Simulation summary

compound  space group  case  method  remark  result
Ge4SeS3  P-1  Re on Ge's site, an ordered alloy, on the 2i site with 2 S + 1 Se neighbours at a mean 2.48 Å  hybrid DFT (HSE06)  -  most positive stable charge state 1 e; lowest thermodynamically stable charge state -1 e
monoclinic ordered Sc0.125Al0.875N  Cm  Bi atom occupying a Sc lattice site, chemically ordered alloy  hybrid DFT (HSE06)  -  most positive stable charge state 2 e
rutile titanium dioxide  P42/mnm  Sn atom occupying a Ti lattice site  hybrid DFT (HSE06)  a charge may not be stable; a further charge may be stable  most positive stable charge state 1 e
rock salt lead selenide  -  Cu atom occupying a Pb lattice site  hybrid DFT (HSE06)  this method missed its lab check  most positive stable charge state 0.00 e; lowest thermodynamically stable charge state -1 e
InAlP2  P-4m2  Si on P's site  DD-RSH-CAM  this method missed its lab check  most positive stable charge state 1 e; lowest thermodynamically stable charge state -1 e
cubic ordered In0.25Al0.75As  P-43m  Li atom occupying an In lattice site, chemically ordered alloy  r2SCAN with HSE06 band edges  a further charge may be stable  most positive stable charge state 0.00 e; lowest thermodynamically stable charge state -2 e
zeta-niobium pentoxide  -  Ce atom occupying a Nb lattice site  DD-RSH-CAM  a further charge may be stable; not checked against measurements  most positive stable charge state 3 e; lowest thermodynamically stable charge state -2 e
cubic ordered Ga0.25Al0.75P  P-43m  Na atom occupying a Ga lattice site, chemically ordered alloy  r2SCAN with HSE06 band edges  -  most positive stable charge state 1 e; lowest thermodynamically stable charge state -2 e
indium nitride (InN)  -  Se atom occupying a N lattice site  hybrid DFT (HSE06)  a further charge may be stable; this method missed its lab check  most positive stable charge state 1 e; lowest thermodynamically stable charge state 0.00 e
As2Se3  C2/m  I on Se's site, on the 4i site with 3 As neighbours at a mean 2.58 Å  r2SCAN+rVV10 with HSE06 band edges  this method missed its lab check  most positive stable charge state 1 e; lowest thermodynamically stable charge state -1 e
normal spinel magnesium aluminate  -  Pd atom occupying an Al lattice site  r2SCAN with HSE06 band edges  -  most positive stable charge state 1 e; lowest thermodynamically stable charge state -3 e
cubic ordered Ga0.875Al0.125As  F-43m  Br atom occupying an As lattice site, ordered alloy, 16e, Ga×4 at 2.46 Å on average  DD-RSH-CAM  a further charge may be stable  most positive stable charge state 2 e; lowest thermodynamically stable charge state 0.00 e
rhombohedral BaTiO3  R3m  Ca on Ti's site  DD-RSH-CAM  a further charge may be stable  most positive stable charge state 0.00 e; lowest thermodynamically stable charge state -2 e
orthorhombic ordered Mg0.5Zn0.5O  Pmc21  Au interstitial defect, chemically ordered alloy  hybrid DFT (HSE06)  a lower state may be missing; a further charge may be stable; a charge may not be stable; this method missed its lab check  most positive stable charge state 2 e
monoclinic ordered In0.125Al0.875N  Cm  vanadium atom occupying an In lattice site, chemically ordered alloy  DD-RSH-CAM  this method missed its lab check  most positive stable charge state 2 e; lowest thermodynamically stable charge state 0.00 e
cubic ordered Mg0.125Zn0.875Se  F-43m  Ni atom occupying a Zn lattice site, ordered alloy, 24g Wyckoff site, 4-fold Se coordination, average bond length 2.46 Å  r2SCAN with HSE06 band edges  a further charge may be stable; this method missed its lab check  most positive stable charge state 1 e; lowest thermodynamically stable charge state -1 e
Ga3AlP4  P-43m  Mg on Al's site, an ordered alloy  r2SCAN with HSE06 band edges  this method missed its lab check  most positive stable charge state 0.00 e; lowest thermodynamically stable charge state -1 e
cubic ordered Mg0.25Zn0.75Se  P-43m  Pd atom occupying a Zn lattice site, chemically ordered alloy  hybrid DFT (HSE06)  -  most positive stable charge state 1 e; lowest thermodynamically stable charge state -1 e
cubic Sc2O3  Ia-3  interstitial W  hybrid DFT (HSE06)  a lower state may be missing; a further charge may be stable; this method missed its lab check  most positive stable charge state 6 e; lowest thermodynamically stable charge state 0.00 e
inverse spinel zinc orthostannate  P4122  Y atom occupying a Sn lattice site  hybrid DFT (HSE06)  not checked against measurements  most positive stable charge state 1 e; lowest thermodynamically stable charge state -1 e
cubic lanthanum oxide  -  W interstitial defect  hybrid DFT (HSE06)  a lower state may be missing; a further charge may be stable; this method missed its lab check  most positive stable charge state 6 e; lowest thermodynamically stable charge state 0.00 e
Aurivillius-phase strontium bismuth tantalate  Cmc21  Er atom occupying a Sr lattice site  hybrid DFT (HSE06)  a further charge may be stable; this method missed its lab check  most positive stable charge state 1 e; lowest thermodynamically stable charge state 0.00 e
cubic ordered AlSb0.125As0.875  F-43m  Te atom occupying a Sb lattice site, chemically ordered alloy  DD-RSH-CAM  this method missed its lab check  most positive stable charge state 1 e; lowest thermodynamically stable charge state 0.00 e
tellurobismuthite (bismuth telluride)  -  N atom occupying a Te lattice site, at the 6c lattice site, which has 3 bismuth and 2 tellurium atoms as neighbours (mean distance 3.36 Å)  hybrid DFT (HSE06)  this method missed its lab check  most positive stable charge state 0.00 e; lowest thermodynamically stable charge state -1 e